First-principles data

At the PBEsol level, Hf4CO2N (space group #123) shows a density of electronic states g(E) within roughly 0.4 eV on either side of the Fermi level of 0.346 states/eV per atom.
According to PBEsol, Ti2NbCo8Al (space group #69) ((001) in-plane biaxial strain of +2%) has an atomic volume of 11.8 A^3/atom.